[PBEsol on r2SCAN geometries] fluorinated (-111) surface of monoclinic HfO2 with 18.3 fluorine atoms per square nanometer, recoil ejection of HfF from the surface, outward-normal kick to the whole HfF group, 3 Hf-O and 4 Hf-F bonds to the surface, Hf 1.78 Å below the highest atom, 1.31 nm² cell, 0 K (remark: not checked against measurements): frozen-atom removal energy (to take neutral HfF far away with every atom frozen) = 19.78 eV
[HSE06 on r2SCAN geometries] Si(111), with one H on each top Si atom, then modified (added HF: 3.5 per nm²), recoil ejection of H from the surface, kick along the outward normal to the H atom, which has 1 H-Si bond to the surface and is outermost, 1.15 nm² cell at 0 K (remark: the same calculation in r2SCAN missed its lab check on differences between elements' cohesive energies): frozen-atom removal energy (to take neutral H far away with every atom frozen) = 3.84 eV